Simulation summary

formula & symmetry & system & method & surface energy [J/m²] \\
\hline
Mg2CdAs2 & P-3m1 & (0001) surface & r2SCAN+rVV10 & 0.57 \\